Calculated properties

PBEsol predicts that a vacant Sc site on the Sc/Si-terminated (010) facet of ScSi (structure type CrB) (lowest-energy termination, no surface reconstruction) (remark: not checked against measurements) has an effective formation energy, measured from the perfectly stoichiometric bulk crystal at 300 °C of 0.72 eV.

PBEsol predicts that the Al vacancy on Al/Y-terminated C15 Al2Y(111) (lowest-energy termination, no surface reconstruction) (remark: not checked against measurements; a lower form of the defect may exist; this ideal face wouldn't be stable in equilibrium) has an effective formation energy, measured from the perfectly stoichiometric bulk crystal at 300 °C of 1.28 eV.

RPBE predicts that the Sc adatom on the Al/Sc-terminated (111) surface of Cu3Au-type Al3Sc (without surface reconstruction) (remark: not checked against measurements) has an effective formation energy, measured from the perfectly stoichiometric bulk crystal at 300 °C of 1.50 eV.

PBEsol predicts that the Sc adatom on Al-terminated C15 Al2Sc(111) (ideal cut, lowest-energy termination) (remark: not checked against measurements) has an effective formation energy, measured from the perfectly stoichiometric bulk crystal at 300 °C of 0.37 eV.